Computed values

[DFT-r2SCAN] InGaZnO4 (R3m) with Sb on 11.1% of the Zn sites (1.4×10²¹ cm⁻³), crystal with Ga and Zn in separate layers, periodic array of neutral dopants, at the undoped r2SCAN lattice, site symmetry m, no spin-orbit coupling (remark: not checked against measurements; another form is close in energy, and other methods may prefer it): calculated Sb s gap-level centroid, E − E_VBM = 1.38 eV, calculated Sb s gap-state band bottom, measured from the valence-band maximum = 1.20 eV, calculated E_top − E_VBM of the Sb s in-gap band = 1.44 eV, occupancy of the Sb s gap level = 100 %, share on Sb of the Sb s level in the gap = 29 %